| compound | space group | system | method | E_surf [J m-2] |
|---|---|---|---|---|
| (001)-oriented SrMg2Pt surface | Cmcm | film 16.2 angstroms in thickness | PBEsol | 0.8 |